Simulation summary

## LaPt₂Zn₃ [P6/mmm, hexagonal], Ag_Zn, substitution level 1/18
r2SCAN results
a: 5.460 Å
lattice constant c: 4.229 Å
mean distance between the dopant and its 8 nearest neighbours: 2.756 Å
volume change per atom: 0.580 %